Computed values

DFT-r2SCAN run on Mg2LaTlO5 (Cmcm, No. 63) finished: heat of formation = -2.47 eV atom⁻¹